hybrid DFT (HSE06) run on Na2TiO3(001) slab [C2/c, No. 15], 10.0 Å film finished: calculated smallest direct gap = 4.768 eV
DFT (r2SCAN) run on RbCuO2(100) slab [Cmcm, No. 63], 12.1 Å film finished: calculated smallest direct gap = 1.064 eV
DFT (r2SCAN) run on Pb5SSe3Te(010) slab [Cm, No. 8], 6.5 Å film finished: calculated smallest direct gap = 1.056 eV
hybrid DFT (HSE06) run on MgHgZn2Te4(11-20) slab [P3m1, No. 156], 8.8 Å film finished: calculated smallest direct gap = 2.386 eV
HISS run on ThP2S6(101) slab [P42/m, No. 84], 11.3 Å film finished: calculated smallest direct gap = 3.433 eV
HISS run on SiGe [P4122], (001) surface, 9.7 Å film, hydrogen-capped finished: calculated smallest direct gap = 2.166 eV
hybrid DFT (HSE06) run on K2HOBr(100) slab [P21/m, No. 11], 6.3 Å film finished: calculated smallest direct gap = 4.646 eV
SCAN run on Ga2AlP2Sb [Cm, No. 8] finished: calculated smallest direct gap = 1.091 eV
hybrid DFT (HSE06) run on Pb2CdSTe2 [P-3m1], (10-10) surface, 11.3 Å film finished: calculated smallest direct gap = 0.837 eV
DFT (LDA) run on LiSeAsS [Cm, No. 8] finished: calculated smallest direct gap = 0.526 eV
WC run on SrAgTaS4 [P21/m, No. 11] finished: calculated smallest direct gap = 2.244 eV
HSEsol run on SnGe2Se2Te [Cmc21, No. 36] finished: calculated smallest direct gap = 0.977 eV
HSEsol run on Cs2CaF4 [I4/mmm], (001) surface, 14.7 Å film finished: calculated smallest direct gap = 6.930 eV
HISS+SOC run on In2AlPSb2(100) slab [I-4m2, No. 119], 4.4 Å film finished: calculated smallest direct gap = 1.714 eV
DFT (LDA) run on MoO2Cl2 [Pmc21, No. 26] finished: calculated smallest direct gap = 2.110 eV
hybrid DFT (HSE06) run on CuCdAlTe3(010) slab [Cm, No. 8], 6.5 Å film finished: calculated smallest direct gap = 1.707 eV